Calculated properties

According to r2SCAN+rVV10, Cs5SnAs2P [Pnma] has a volume of 39.6 Å³ per atom.
According to r²SCAN, CsHgSbTe3 [Pmn2_1] has a volume of 43.1 Å³ per atom.
At the r2SCANh level, bismuth stannate [P2_12_12_1] shows a net magnetic moment of 0.00 μB per atom.
At the r2SCANh level, Zn8Se7S [F-43m] shows a net magnetic moment of 0.00 μB per atom.
At the r²SCAN level, LiCd2 [P6222] shows a formation energy of -0.16 eV per atom.
At the r2SCAN+D4 level, LiAgSe [P6_3/mmc] shows a volume of 19.1 Å³ per atom.
At the HSE level, LaSmTa2O8 [P2] (remark: 4f levels left out) shows a calculated band gap of 5.58 eV.
According to r2SCANh, ZnBe4(CN2)5 [P4_2/mmc] has a formation energy of -0.43 eV per atom.
According to r2SCAN+U, Na4NiO3 [C2/m] has a calculated least direct gap of 1.53 eV.
According to r²SCAN, the (10-11) surface of AlZr3N2 [P6_3/mmc] has a surface energy of 1.83 J/m².
According to r²SCAN, ScRhO3 [R3c] has an electronic permittivity by r2SCAN of 8.51.
At the r²SCAN level, Ti5Ge2N8 [Cmmm] shows a shear modulus of 169 GPa and a Young's modulus of 416 GPa.
At the r²SCAN level, the (2 1 1) surface of double perovskite Ba2ScTaO6 shows a surface energy of 1.46 J/m².
According to r²SCAN, ilmenite-type calcium stannate has a formation energy of -2.49 eV per atom.
According to r2SCAN+rVV10, NaCaSnCl5 [Cm] has a net magnetic moment of 0.00 μB per atom.
At the r²SCAN level, Fe5AlB2 [I4/mcm] shows a net magnetic moment of 1.43 μB per atom.